Compound & Symmetry & Functional & Result \\
\hline
LaPtGeSi$_{2}$ & No. 107 & DFT (r2SCAN) & ρλ figure of merit along the worst transport axis 45.5 ×10⁻¹⁶ Ω m² \\
vanadium & No. 70 & DFT (r2SCAN) & ρλ figure of merit along the worst transport axis 6.46 ×10⁻¹⁶ Ω m² \\
V2Mn3Ru3 & R3m & DFT (r2SCAN) & ρλ figure of merit along the worst transport axis 19.2 ×10⁻¹⁶ Ω m²; transport spin polarization 14 % \\
Y$_{3}$MnGa$_{3}$ & No. 12 & DFT (r2SCAN) & ρλ figure of merit along the worst transport axis 81.9 ×10⁻¹⁶ Ω m²; transport spin polarization 39 % \\